Computed values

Q: What does DFT (r2SCAN) give for LiYbAg2Sb2 [P-3m1] (-1.5% equibiaxial strain in (0001))?
A: The unit-cell parameter a is 4.521 Å, the lattice parameter c is 7.408 Å, the theoretical density is 8.097 g cm⁻³, the mean NN distance is 2.846 Å, the shortest bond length from Li to its first coordination sphere is 2.787 Å and the maximum distance from Li to its first-shell neighbors is 2.787 Å.

Q: What does DFT (r2SCAN) give for HfNbCoGe2 [C2/m] (-1% equibiaxial strain in (001))?
A: The unit-cell parameter a is 9.379 Å, the b-axis length is 3.890 Å, the lattice parameter c is 9.495 Å, the theoretical density is 10.23 g cm⁻³, the mean NN distance is 2.425 Å and the shortest bond length from Ge to its first coordination sphere is 2.280 Å.